Computed values

We ran rigid-ion Morse (force field) on O4SiZr [F-43m, no. 216] (-0.5% (110) biaxial strain) and found that its E_strained − E_unstrained is 0.415 meV per atom and its avg. in-plane stress (+ = tension) is -0.543 GPa.

We ran PET-OMat-S (machine-learned potential) on HfSi4Ti3 [Pm, no. 6] (+1% (001) biaxial strain) and found that its E_strained − E_unstrained is 2.556 meV per atom and its avg. in-plane stress (+ = tension) is 2.611 GPa.

When Cd2S3Zn [I-4m2, no. 119] (under uniaxial strain of +2% in the [100] direction) is calculated with MACE-MPA-0 (machine-learned potential), the E_strained − E_unstrained is 1.651 meV per atom and the uniaxial stress (tension positive) is 1.083 GPa.

We ran PET-OMat-S (machine-learned potential) on KCO2 [Pbam] (+3% shear strain between [010] and [001]) and found that its E_strained − E_unstrained is 0.272 meV per atom and its shear stress is 0.198 GPa.

We ran PET-MAD-S 1.6 (machine-learned potential) on Cd3S4Zn [Pm, no. 6] (-1% (001) biaxial strain) and found that its E_strained − E_unstrained is 1.559 meV per atom and its avg. in-plane stress (+ = tension) is -1.059 GPa.

When CoFe [Pmm2] (-1% biaxial strain in the (001) plane) is calculated with MACE-MPA-0 (machine-learned potential), the E_strained − E_unstrained is 2.906 meV per atom and the avg. in-plane stress (+ = tension) is -4.091 GPa.

When As2CaGa2 [R-3m, no. 166] (under uniaxial strain of -2% in the [11-20] direction) is calculated with PET-OMAD-S (machine-learned potential), the E_strained − E_unstrained is 2.892 meV per atom and the uniaxial stress (tension positive) is -2.036 GPa.

We ran PBE+D3(BJ) on AgAsSr [P63/mmc, no. 194] (under uniaxial strain of +2.4% in the [1-100] direction) and found that its E_strained − E_unstrained is 4.358 meV per atom and its uniaxial stress (tension positive) is 2.443 GPa.

When AsGa6N5 [P31m, no. 157] ((0001) in-plane biaxial strain of +2.4%, no out-of-plane cell relaxation) is calculated with GFN1-xTB (tight binding), the E_strained − E_unstrained is 10.24 meV per atom and the avg. in-plane stress (+ = tension) is 4.537 GPa.

We ran PET-OMAD-S (machine-learned potential) on Ag2Na3 [P4/mmm, no. 123] ([100], [001] shear strain component = +3%) and found that its E_strained − E_unstrained is 0.795 meV per atom and its shear stress is 0.351 GPa.

We ran MACE-MPA-0 (machine-learned potential) on Pt3NiAl4 [R3] (+1.2% biaxial strain in the (0001) plane) and found that its E_strained − E_unstrained is 3.761 meV per atom and its avg. in-plane stress (+ = tension) is 3.465 GPa.

When sinoite (N2OSi2) (+2.4% axial strain along [010] at fixed cross-section) is calculated with PET-OMat-S (machine-learned potential), the E_strained − E_unstrained is 5.353 meV per atom and the uniaxial stress (tension positive) is 5.888 GPa.